Calculated properties

Within an independent-particle absorption spectrum (r²SCAN, shifted to HSE06's gap), Li3UO4 (I4/mmm, No. 139) (gap: HSE06, wavelength: 589, thickness: 500) is found to have a calculated absorption onset offset E_onset − E_g of 0.60 eV, an optical constant n at 589 nm of 1.93 and a refractive-index anisotropy at 589 nm of 0.103.